Simulation summary

Task: estimate the Stillinger-Weber (force field) result for CdZnS2 (R3m) (under +4.5% shear between [0001] and [11-20]).
Answer: E_strain 4.367 meV atom⁻¹ and tangential stress 1.423 GPa

Q: What does GGA-PBEsol give for Ti5TaSb2 (P-4m2)?
A: The a-axis lattice constant is 5.147 Å, the unit-cell edge length c is 5.204 Å, the D_calc is 7.994 g cm⁻³ and the nearest-neighbor distance averaged over all atoms is 2.641 Å.